Computed values

Mn3NiAl4 (space group Pmmm, orthorhombic) / PET-OMat-S (machine-learned potential) / formation energy -0.36 eV/atom
InGaSbAs (space group Pmm2) / DFT (PBEsol) / formation energy -0.14 eV/atom
CaAgAuGeS4 (space group C2) / r2SCAN meta-GGA / formation energy -0.80 eV/atom
Ca4SSe3 (space group Cmmm, orthorhombic) / DFT (PBEsol) / formation energy -2.08 eV/atom
FePd (space group Pmma, orthorhombic) / MACE-MPA-0 (machine-learned potential) / formation energy -0.04 eV/atom
PbMgSe2 (space group P4/mmm, tetragonal) / r2SCAN meta-GGA / formation energy -0.92 eV/atom
VPtSe3Te (space group Pm, monoclinic) / vdW-DF2 (remark: doubtful: it includes the strain energy of another functional's geometry) / formation energy -0.29 eV/atom
RbCuF6 (space group R-3, rhombohedral) / r2SCAN+D3(BJ) (remark: doubtful: it includes the strain energy of another functional's geometry) / formation energy -1.56 eV/atom
Mo4Cr3WMn4Mg4 (space group P-43m) / SevenNet-l3i5 (machine-learned potential) / formation energy 0.30 eV/atom
Cd3W2N6 (space group I4/mmm, tetragonal) / PET-MAD-S 1.6 (machine-learned potential) / formation energy 0.02 eV/atom
CdMn2Rh3 (space group P4/mmm, tetragonal) / r2SCAN meta-GGA / formation energy -0.32 eV/atom
Hf3ZrSb2As2 (space group P-3m1, trigonal), ordering with P-3m1 symmetry, 5% of pairs unlike / PET-MAD-S 1.6 (machine-learned potential) / formation energy -0.97 eV/atom